DFT results

Formula & Space group & System & Functional & Remark & Result \\
\hline
Zr2Si & I4/mcm, #140 & Cd_{Si} center, x_Cd = 12.5% & PBEsol & - & D(E) averaged from about 0.4 eV below to about 0.4 eV above E_F 0.718 states/eV per atom \\
Ta6NbN7 & Amm2, #38 & V_{N}⁰ center (site 4 of 4), 28-atom supercell & PBEsol & - & D(E) averaged from about 0.4 eV below to about 0.4 eV above E_F 0.209 states/eV per atom \\
Ru7Co5 & P3m1, #156 & Fe_{Ru} center (site 5 of 7), x_Fe = 4.76% & r²SCAN & not the ground state & D(E) averaged from about 0.4 eV below to about 0.4 eV above E_F 0.963 states/eV per atom; degree of spin polarisation around E_F -15.82 %; total spin magnetic moment of the cell 28.43 Bohr magnetons; maximum site-projected spin moment 2.830 Bohr magnetons \\
Ba2Nb5O9 & P4/mmm, #123 & - & PBEsol & - & D(E) averaged from about 0.4 eV below to about 0.4 eV above E_F 0.213 states/eV per atom \\
Pt5S4Se3Te3 & P1, #1 & V_{Pt}⁰ center (next to 2 S, 2 Se and 2 Te), 30-atom supercell & r2SCAN+D3(BJ) & doubtful: the cell, or its vacuum, may be too small for this result & D(E) averaged from about 0.4 eV below to about 0.4 eV above E_F 0.211 states/eV per atom \\
PtAg3 & Pm-3m & Al substituting for Ag, 1 in 24 & TM & - & D(E) averaged from about 0.4 eV below to about 0.4 eV above E_F 0.265 states/eV per atom \\
Zr2PtGe2 & P4/mbm, #127 & - & PBEsol & doubtful: the average over energy may be far from the value at the Fermi level itself, and can even change the other way & D(E) averaged from about 0.4 eV below to about 0.4 eV above E_F 0.480 states/eV per atom \\
Fe5CoGe6 & P2/m, #10 & - & PBEsol & - & D(E) averaged from about 0.4 eV below to about 0.4 eV above E_F 0.792 states/eV per atom; degree of spin polarisation around E_F -50.14 %; maximum site-projected spin moment 1.448 Bohr magnetons \\
Nb6FePd & Pm-3, #200 & - & LDA & - & D(E) averaged from about 0.4 eV below to about 0.4 eV above E_F 0.975 states/eV per atom \\
PtIn2 & Fm-3m, #225 & Si_{Pt} center, x_Si = 25% & HSE06 & - & D(E) averaged from about 0.4 eV below to about 0.4 eV above E_F 0.255 states/eV per atom \\
Nb3Mo3PtAl & R3, #146 & - & r2SCAN+SOC & - & D(E) averaged from about 0.4 eV below to about 0.4 eV above E_F 0.996 states/eV per atom \\
Co2Se3 & R-3c, #167 & (0001) surface plane, 10.3 Å thick film & MS-PBEl & - & D(E) averaged from about 0.4 eV below to about 0.4 eV above E_F 0.506 states/eV per atom \\
WMo5Ir4Pt2 & Pmm2, #25 & Pt_{Mo}⁰ center (site 3 of 5), 48-atom supercell & HISS & - & D(E) averaged from about 0.4 eV below to about 0.4 eV above E_F 0.413 states/eV per atom \\
Co4MnAlGa2 & P4/mmm, #123 & - & HSE06 & - & D(E) averaged from about 0.4 eV below to about 0.4 eV above E_F 0.445 states/eV per atom; degree of spin polarisation around E_F -45.89 %; maximum site-projected spin moment 3.658 Bohr magnetons \\
LaNiRuGe2 & I-4m2, #119 & Ni_{Ru}⁰ center, 25-atom supercell & HSE06 & - & D(E) averaged from about 0.4 eV below to about 0.4 eV above E_F 0.392 states/eV per atom \\
Co7Ni5 & Pmm2 & - & BEEF-vdW & - & D(E) averaged from about 0.4 eV below to about 0.4 eV above E_F 1.139 states/eV per atom; degree of spin polarisation around E_F -71.08 %; maximum site-projected spin moment 1.704 Bohr magnetons \\
LaNi4Cu & P-6m2, #187 & - & PBEsol & - & D(E) averaged from about 0.4 eV below to about 0.4 eV above E_F 0.993 states/eV per atom; degree of spin polarisation around E_F -14.31 %; maximum site-projected spin moment 0.157 Bohr magnetons \\
VWO5 & P1, #1 & - & PBEsol & - & D(E) averaged from about 0.4 eV below to about 0.4 eV above E_F 0.256 states/eV per atom; degree of spin polarisation around E_F 72.33 %; maximum site-projected spin moment 0.692 Bohr magnetons \\
TiMo3S5Se3 & Cm, #8 & Sb_{Se} center (site 2 of 3), substitution level 1/6 & rVV10 & - & D(E) averaged from about 0.4 eV below to about 0.4 eV above E_F 0.547 states/eV per atom \\
Hf2Nb2CN3 & P4/mmm, #123 & - & LDA & - & D(E) averaged from about 0.4 eV below to about 0.4 eV above E_F 0.414 states/eV per atom \\
MnFe2Co3Ni6 & P2/m, #10 & - & optB88-vdW & - & D(E) averaged from about 0.4 eV below to about 0.4 eV above E_F 1.062 states/eV per atom; degree of spin polarisation around E_F -9.16 %; maximum site-projected spin moment 2.681 Bohr magnetons \\
Nb2VMo & F-43m, #216 & Hf_{V} center, substitution level 1/8 & r2SCAN+SOC & - & D(E) averaged from about 0.4 eV below to about 0.4 eV above E_F 1.189 states/eV per atom \\
BaZnBiSb & C2/m, #12 & Sb_{Bi}⁰ center, 32-atom supercell & optB88-vdW & - & D(E) averaged from about 0.4 eV below to about 0.4 eV above E_F 0.242 states/eV per atom \\
ordered Mg2.5Zn0.5Ga & P63/mmc, #194 & - & rMS-RPBEl & - & D(E) averaged from about 0.4 eV below to about 0.4 eV above E_F 0.280 states/eV per atom \\
Au3Al2 & Pnma & Cu substituting for Au (next to 6 Al and 4 Au), 1 in 24 & HSE12s & - & D(E) averaged from about 0.4 eV below to about 0.4 eV above E_F 0.194 states/eV per atom \\
Sc3Ir2Co & P-3m1 & Zr substituting for Sc (next to 1 Co and 7 Ir), 5.56% Zr & HSE06 & - & D(E) averaged from about 0.4 eV below to about 0.4 eV above E_F 0.268 states/eV per atom; maximum site-projected spin moment 1.631 Bohr magnetons \\
Sc2SbBi & P63/mmc, #194 & Ti_{Sc} center, substitution level 1/16 & r²SCAN & - & D(E) averaged from about 0.4 eV below to about 0.4 eV above E_F 0.334 states/eV per atom \\
HfZr4Ag & P4/mmm, #123 & - & r²SCAN & - & D(E) averaged from about 0.4 eV below to about 0.4 eV above E_F 1.054 states/eV per atom \\
YPd9In2 & P4/mmm, #123 & V_{In}⁰ center, 24-atom supercell & HSE06 & - & D(E) averaged from about 0.4 eV below to about 0.4 eV above E_F 0.586 states/eV per atom \\
Zr3NiSi3 & C2/m, #12 & Ge_{Si} center (next to 1 Ni, 1 Si and 7 Zr), x_Ge = 8.33% & vdW-DF-cx & - & D(E) averaged from about 0.4 eV below to about 0.4 eV above E_F 0.503 states/eV per atom \\
Nb3WSeTe7 & Cm, #8 & Sb_{Nb} center (site 2 of 3), substitution level 1/9 & r2SCAN+rVV10 & - & D(E) averaged from about 0.4 eV below to about 0.4 eV above E_F 0.568 states/eV per atom \\
Sc3Hf3MnSe2 & P-62m, #189 & - & r2SCAN+rVV10 & - & D(E) averaged from about 0.4 eV below to about 0.4 eV above E_F 0.932 states/eV per atom \\